{"formula": "niobium platinum silicide (NbPtSi)", "sg": "Pnma", "xc": "r2SCAN meta-GGA", "bulk modulus B_0 [GPa]": 231}
{"formula": "Ba2BC2N2(CN)", "sg": "Cm", "xc": "r2SCAN meta-GGA", "heat of formation [eV atom⁻¹]": -0.47}
{"formula": "Be2(BO3)F", "sg": "R32", "xc": "diffusion Monte Carlo on cohesion (with LDA's fixed nodes, against r²SCAN)", "DMC correction to the cohesive energy [eV atom⁻¹]": -0.09}
{"formula": "WOs intermetallic", "sg": "P4/mmm", "xc": "r2SCAN meta-GGA", "bulk modulus B_0 [GPa]": 366}